DFT results

NH₄PH₂S₂ (Cmme) was studied in r2SCAN+rVV10, where its formation energy equals -0.33 eV per atom. Within r2SCAN+U+rVV10, NaAgVBr6 (C2) is found to have a formation energy of -0.93 eV per atom.